First-principles data

At the r2SCAN+rVV10 with HSE06 band edges level, R-3c AlF3(10-14) on I-43m Li3NbO4(110) shows an E_v(AlF3) - E_v(Li3NbO4) of -3.58 eV and an E_c(AlF3) - E_c(Li3NbO4) of 1.68 eV. According to HSE06 with spin–orbit coupling, the interface of ZnO with Mg0.25Zn0.75O on ZnO(0001) has an E_c(Mg0.25Zn0.75O) - E_c(ZnO) of 0.335 eV, a calculated bandgap of ZnO of 2.472 eV and a calculated bandgap of Mg0.25Zn0.75O of 3.037 eV. At the r2SCAN with HSE06 band edges level, InGaP2(110) contacted by Ni2In (remark: this method failed its lab check) shows an n-type barrier height of 0.79 eV and a p-type barrier height of 0.95 eV. At the r2SCAN+rVV10 level, AlGaAs2(100) [zincblende (110)] with a cubic SrZrO3(110) overlayer shows a work of separation W_sep of 1.97 J/m^2, a shortest interatomic distance across the interface of 1.76 angstrom and an interface dipole of -1.22 eV. At the r2SCAN with HSE06 band edges level, Si(111) contacted by Zr2Si, with S segregated at the interface (remark: this method failed its lab check) shows an n-type barrier height of 0.43 eV and a p-type barrier height of 0.69 eV. According to r2SCAN+rVV10, BiSe2(100) with a Mo3Te4(01-12) overlayer (remark: this method failed a lab check: work of separation) has a work of separation W_sep of 0.60 J/m^2. According to HSE06 with spin–orbit coupling, the interface of GaAs0.9375Sb0.0625 with Al0.125Ga0.875As on GaAs(110) has an E_c(Al0.125Ga0.875As) - E_c(GaAs0.9375Sb0.0625) of 0.110 eV, an E_v(GaAs0.9375Sb0.0625) - E_v(Al0.125Ga0.875As) of 0.184 eV, a calculated bandgap of GaAs0.9375Sb0.0625 of 1.146 eV and a calculated bandgap of Al0.125Ga0.875As of 1.441 eV. According to r2SCAN+rVV10 with HSE06 band edges, monolayer ZrNCl on TiN(100) (remark: this method failed a lab check: a barrier's change between two contacts, against spectra) has an n-type barrier height of -0.014 eV and a p-type barrier height of 2.895 eV. According to r2SCAN+rVV10, SmSF(001) with a P(010) overlayer has a work of separation W_sep of 0.31 J/m^2, a shortest interatomic distance across the interface of 3.41 angstrom and an interface dipole of -0.21 eV. According to r2SCAN+rVV10 with HSE06 band edges, the tetragonal GeO2(100)/WSe2(0001) heterojunction has an E_v(GeO2) - E_v(WSe2) of -3.98 eV and an E_c(GeO2) - E_c(WSe2) of -1.65 eV. At the r2SCAN+rVV10 with HSE06 band edges level, the As2Te3(100)/hexagonal GaN(10-10) heterojunction shows an E_v(As2Te3) - E_v(GaN) of 1.12 eV and an E_c(As2Te3) - E_c(GaN) of -1.41 eV. According to r2SCAN, AlN(000-1) contacted by ScIn3 has a γ_int of 1.46 J/m^2.